Simulation summary

Formula	Symmetry	System	Theory	Remark	Isotropic ¹²¹Sb hyperfine coupling a [MHz]	Axial ¹²¹Sb hyperfine coupling b (A∥ = a + 2b) [MHz]
rutile SnO2	P42/mnm	Sb on Sn's site next to a vacancy of Sn, charge -2, spin 1/2, about C1 symmetry, nucleus: Sb with 6 O at 1.88 to 2.07 Å, part of the defect, 5.11 Å from the atom with the most spin	r2SCAN on HSE06 geometries	not fully relaxed; the isotropic part lacks core polarization; in a test radical the isotropic part was over 25% off the all-electron value	-1.07	0.14